Calculated properties

At the DFT-r2SCAN level, Sn at the (10-13)[1-210] symmetric tilt grain boundary of hcp Ru (on the most open Ru site of the GB, 1 solute/0.67 nm²) (remark: this method missed its lab check) shows an energy change on moving the solute from a substitutional site in bulk Ru to the segregation site of -0.82 eV.

According to DFT-PBEsol, interfacial Al in the Ru(0001)/Ti(0001) coincidence cell (one impurity atom per 1.01 nm², near-coincidence match of 16:13 surface cells, in-plane rotation 13.9°, misfit accommodated by straining the titanium 2.2% and 2.2%) (remark: not checked against measurements; an idealized interface, with no sites tried inside the Ti) has a lowest segregation energy, referenced to a substitutional site in bulk Ru (negative values favour segregation) of -0.35 eV.

At the DFT-r2SCAN level, Nb impurity at the coincidence-matched Ru(0001)/Ta(110) (bcc) heterointerface (most strongly compressed Ru site, area per solute 0.76 nm², surface cells matched 6:5, θ = 19.5°, ε(Ta) = 0.2% and -1.8%) (remark: not checked against measurements; an idealized interface, with no sites tried inside the Ta) shows an energy change on moving the solute from a substitutional site in bulk Ru to the segregation site of 0.01 eV.

At the DFT-r2SCAN level, Mn segregated to the coincidence interface between Ru(0001) and TiN(001) (substituting at the Ru site of greatest compression, areal density one solute per 1.01 nm², 16:11 cell matching, rotation angle 4.3°, TiN in-plane strains of 3.1% and -0.2%) (remark: not checked against measurements; an idealized interface, with no sites tried inside the TiN) shows an energy change on moving the solute from a substitutional site in bulk Ru to the segregation site of -0.26 eV.

At the r2SCAN+rVV10 level, interfacial F in the Ru(0001)/two-layer graphene coincidence supercell (most stable interstitial site, one solute atom per 0.82 nm², matched at 13:16 surface cells, rotated by 13.9°, graphene strained by -1% and -1%) (remark: not checked against measurements; an idealized interface, with no sites tried inside the graphene) shows an energy change on moving the solute from a substitutional site in bulk Ru to the segregation site of -2.97 eV.

According to DFT-r2SCAN, P at the coincidence-site interface formed by Ru(0001) and WC-structure TaN(0001) with N termination (one impurity atom per 1.01 nm², near-coincidence match of 16:13 surface cells, in-plane rotation 13.9°, misfit accommodated by straining TaN 2.2% and 2.2%) (remark: not checked against measurements; an idealized interface, with no sites tried inside the TaN) has a lowest segregation energy, referenced to a substitutional site in bulk Ru (negative values favour segregation) of -0.94 eV.